## IrAgCu2 [P2/m]
PET-OMat-S (machine-learned potential) results
formation energy from the elements: 0.22 eV/atom

## PtLi₅ [P-62m, no. 189]
TPSS results
formation energy from the elements: -0.23 eV/atom